PBEsol run on trigonal GaAl5N4P2 (#156) finished: E_form = -0.86 eV per atom
r2SCAN run on tetragonal Zn2GaAl2 (#139) finished: E_form = 0.17 eV per atom